First-principles data

r2SCAN+rVV10 on r2SCAN geometries gives (0001) cleavage through a layer of substitutional Al on Ru sites in hexagonal ruthenium metal (Ru) (P63/mmc) (3.95 Al atoms/nm² (1 per 4 primitive surface cells), charge-neutral supercell, cleaved between atomic layers 2.13 Å apart) (remark: not checked against measurements) a change in the work of rigid separation from the pure host value, per aluminum atom of -1.03 eV, a σ_max of the rigid traction–separation curve (estimated at the r²SCAN peak position) of 38.3 GPa and a relative change in maximum cleavage stress with respect to the pristine crystal, estimated at the separation where the r²SCAN traction peaks of -8.7 %.